Computed values

Crystal & Theory & Remark & Result & measured \\
\hline
cubic Sr3SnO(110) on top of tetragonal CaGeN2(110) & r2SCAN+rVV10 & this method failed a lab check: work of separation & ideal work of separation 0.84 J m⁻² & - \\
cubic ZnSe2(110) covered by cubic BeSe(110) & r2SCAN+rVV10 with HSE06 band edges & - & valence-band edge of BeSe above that of ZnSe2 -0.72 eV; conduction-band edge of BeSe above that of ZnSe2 0.96 eV & - \\
tetragonal Hf3Ge2(100) on top of orthorhombic Ta3I7(001) & r2SCAN+rVV10 & this method failed a lab check: work of separation & ideal work of separation 0.93 J m⁻² & - \\
tetragonal ZnGeP2(110) covered by cubic CuCl(110) & r2SCAN+rVV10 with dielectric-dependent hybrid r2SCAN band edges & this method missed its lab check & valence-band edge of CuCl above that of ZnGeP2 -0.66 eV; conduction-band edge of CuCl above that of ZnGeP2 0.51 eV & - \\
monolayer GeSe stacked on monolayer TiNBr & r2SCAN+rVV10 with HSE06 band edges & unreliable, as it has next to no gap; this method failed a lab check: barrier for holes & valence-band edge of TiNBr above that of GeSe -1.288 eV & - \\
film of crystalline ZrN on HfSiO4, interfacial oxygen 7 nm⁻² & r2SCAN & a learned potential made the glass & Φm of the separated electrode 4.580 eV & - \\
film of Ni(111) on C(0001) (graphite type) & r2SCAN+rVV10 & this method failed its lab check & ideal work of separation 0.49 J m⁻²; effective work of adhesion min(W_sep, 2γ_metal) 0.49 J m⁻²; contact angle 143 ° & Ni on C (graphite): work of adhesion 2.63 J/m² (1823 K, liquid metal, contact angle) \\
cubic CaF2(110) on top of cubic Nb(110) & r2SCAN+rVV10 & an idealized interface; this method failed its lab check & reciprocal of the frozen-ion interface capacitance per unit area -0.1 m²/F; excess equivalent oxide thickness Δteq at fixed ionic positions 0.0 Å & - \\
cubic InP(110) covered by tetragonal CuInSe2(110) & r2SCAN+rVV10 with dielectric-dependent hybrid r2SCAN band edges & this method missed its lab check & conduction-band edge of CuInSe2 above that of InP -0.47 eV & - \\
P21/c MoO2(10-1) on I-42m Cu2CdSnTe4(101) & r2SCAN+rVV10 & - & minimum distance across the interface d_min 1.91 Å; interfacial dipole shift 0.08 eV & - \\
tetragonal MgSiAs2(110) on top of orthorhombic Nd2S3(100) & r2SCAN+rVV10 & - & ideal work of separation 0.91 J m⁻²; minimum distance across the interface d_min 2.16 Å; interfacial dipole shift 0.01 eV & - \\
cubic ZnRh2O4(100) covered by tetragonal AgIn5Se8(001) & r2SCAN+rVV10 with HSE06 band edges & - & valence-band edge of AgIn5Se8 above that of ZnRh2O4 0.83 eV; conduction-band edge of AgIn5Se8 above that of ZnRh2O4 -0.93 eV & - \\
tetragonal MgSb2O6(001) on top of cubic ThO2(111) & r2SCAN+rVV10 & - & ideal work of separation 1.56 J m⁻²; minimum distance across the interface d_min 1.99 Å; interfacial dipole shift 1.18 eV & - \\
Fm-3m ErSb(100) on P63mc BeO(10-10) & r2SCAN+rVV10 & - & minimum distance across the interface d_min 2.35 Å; interfacial dipole shift 0.62 eV & - \\
orthorhombic NiSb2(010) on top of tetragonal SrMoO4(001) & r2SCAN+rVV10 & this method failed a lab check: work of separation & ideal work of separation 0.29 J m⁻² & - \\
tetragonal InGaSb2(112) [zincblende (110)] covered by tetragonal HgCdTe2(112) [zincblende (110)], lattice match 4 & r2SCAN+rVV10 & not checked against measurements & valence-band edge of HgCdTe2 above that of InGaSb2 -0.40 eV; conduction-band edge of HgCdTe2 above that of InGaSb2 -0.21 eV & - \\
Lu0.6Si0.4O1.7–GaN interface & dielectric-dependent PBE0 & a learned potential made the glass & calculated band gap of the dielectric 6.793 eV & - \\
Cmcm ZrTe5(010) on P63/mmc Mg(10-10) & r2SCAN+rVV10 & - & ideal work of separation 0.80 J m⁻²; minimum distance across the interface d_min 2.68 Å; work function difference (ZrTe5 minus Mg) 0.93 eV & - \\
ScPd on a Ge(110) substrate & r2SCAN with HSE06 band edges & this method failed its lab check & electron Schottky barrier 0.42 eV; hole Schottky barrier 0.23 eV & - \\
Pd2Ga on GaN(000-1) & r2SCAN & - & interfacial energy γ 1.68 J m⁻² & - \\
film of largely disordered Ba3Ru on HfO2 & r2SCAN & a learned potential made the glass & Φm of the separated electrode 2.400 eV; unrelaxed W_sep 2.803 J m⁻² & - \\
SiO0.8N0.8–SiGe3 interface & dielectric-dependent PBE0 & a learned potential made the glass; this method failed its lab check & calculated band gap of the dielectric 6.428 eV & - \\
LaSe on an InGaP2(001) substrate & r2SCAN with HSE06 band edges & this method failed its lab check & electron Schottky barrier 1.21 eV; hole Schottky barrier 0.52 eV & - \\
TiB2 on an AlGaN2(0001) substrate & r2SCAN with HSE06 band edges & this method failed its lab check & electron Schottky barrier 2.40 eV; hole Schottky barrier 1.79 eV & - \\